compound & system & functional & remark & log10(k1/s⁻¹), forward step, T = 200 °C & log10(k1/s⁻¹), forward step, T = 300 °C & log10(k1/s⁻¹), forward step, T = 400 °C & log10(reaction probability per collision from the gas) at 300 °C, site blocking by the layer ignored \\
\hline
reaction RhCp(CO)2* → Rh(cyclo[CCHCHCHCH])(CO)2* + H* on Rh(111) precovered with 7.6 CO per nm² & 1.57 nm² cell & harmonic transition-state theory on rev-vdW-DF2 & this method missed its lab check on clean surfaces' barriers; may be too fast, as any rise to the separated fragments isn't counted & 0.8 & 2.9 & 4.4 & 0.0 \\